Calculated properties

Q: What does DD-PBE0 on HSE06 geometries give for Hf on Al's site next to Hf on Al's site in alpha-Al2O3 (space group R-3c) (charge -1, spin 1/2, about Ci symmetry, nucleus: Al with 6 O at 1.85 to 1.99 Å, 3.57 Å from the atom with the most spin, mean of 2 alike) (remark: the isotropic part lacks core polarization)?
A: The ²⁷Al isotropic hyperfine coupling constant is 8.70 MHz and the ²⁷Al anisotropic hyperfine constant b (A∥ = a + 2b) is 0.58 MHz.

Q: What does DD-PBE0 on HSE06 geometries give for B on Al's site next to B on Al's site in wurtzite AlN (space group P63mc) (charge -1, spin 1/2, about C1 symmetry, nucleus: Al with 4 N at 1.89 to 1.94 Å, 2.47 Å from the atom with the most spin) (remark: this charge is never the stable one; the isotropic part lacks core polarization)?
A: The ²⁷Al isotropic hyperfine coupling constant is -9.70 MHz and the ²⁷Al anisotropic hyperfine constant b (A∥ = a + 2b) is 6.40 MHz.

Task: estimate the PBEsol on HSE06 geometries result for a defect pair of N on the O site and Al on the Zr site in ordered Hf0.5Zr0.5O2 (space group Pc, monoclinic) (polar orthorhombic phase, Hf and Zr in alternate (001) planes, charge +1, spin 1/2, on the O site with 1 Hf and 2 Zr at a mean 2.11 Å, about C1 symmetry, nucleus: Al with 4 O at 1.81 to 2.01 Å and 1 N at 1.93 Å, part of the defect, 1.93 Å from the atom with the most spin) (remark: the isotropic part lacks core polarization).
Answer: ²⁷Al isotropic hyperfine coupling constant -30.9 MHz and ²⁷Al anisotropic hyperfine constant b (A∥ = a + 2b) 0.72 MHz